First-principles data

Ru2MnGa (P4/mmm) | r2SCAN | interband part of Im ε(ω) at a photon energy of 0.5 eV 53 | interband part of Im ε(ω) at a photon energy of 0.75 eV 34 | interband part of Im ε(ω) at a photon energy of 1 eV 31 | interband part of Im ε(ω) at a photon energy of 1.25 eV 36 | interband part of Im ε(ω) at a photon energy of 1.5 eV 29 | interband part of Im ε(ω) at a photon energy of 2 eV 18
SmPaGe2O8 (I-4m2) | r2SCAN | V/N 13.5 Å³/atom